Calculated properties

dried amorphous SiO₂ surface with strained, exposed Si and a free OH density of 1.4 nm⁻², O atom (bonded to Ru, and to Si of the surface) of intact adsorbed RuO4, areal coverage of 0.69 per square nanometer | HSE06 ΔSCF on r2SCAN+rVV10 geometries (remark: its lab check passed, but had no case like this; one small patch, and a learned potential made the glass; the surface is metastable, as it has a lower form; less sure, as electrons probably drifted into a level that the hole pulls down) | O 1s XPS peak position on a binding-energy scale zeroed at the adsorbate-free surface's vacuum level and calibrated with one measured line: 538.66 eV | binding energy offset of the oxygen 1s photoemission peak from the substrate's own peak: 0.50 eV